bare (111) face of copper, HfCl4 adsorbed on a full inhibitor layer of imidazole (bound by imidazole → C3H3N2* + ½ H2; 6.1 per nm²), slab cell with a surface area of 1.48 nm² / rev-vdW-DF2//r2SCAN+rVV10 (remark: not checked against measurements) / molecular adsorption energy (negative if bound) -0.40 eV
non-crystalline HfO2 with 6.7 surface OH groups per square nanometer, tetrakis(dimethylamido)hafnium adsorbed on a full inhibitor layer of (3-aminopropyl)triethoxysilane (bound by APTES + H* → SiC7H18NO2* + C2H6O; 1.7 per nm²), slab cell with a surface area of 1.19 nm² / HSE06-D3(BJ)//r2SCAN+rVV10 (remark: not checked against measurements; one patch of a glass that a learned potential made) / molecular adsorption energy (negative if bound) -0.96 eV
TiN (100), bare, tris(acetylacetonato)rhodium adsorbed, slab cell with a surface area of 1.78 nm² / r2SCAN+rVV10 (remark: not checked against measurements; crowded by its periodic images; the adsorbed molecule has a nearly broken bond) / molecular adsorption energy (negative if bound) -4.48 eV
dried amorphous SiO2 with 1.4 × 10¹⁴ free OH/cm² and strained, exposed surface Si, bis(ethylbenzene)molybdenum adsorbed, slab cell with a surface area of 1.45 nm² / rev-vdW-DF2//r2SCAN+rVV10 (remark: not checked against measurements; one patch of a glass that a learned potential made; the slab has a lower form) / molecular adsorption energy (negative if bound) -0.97 eV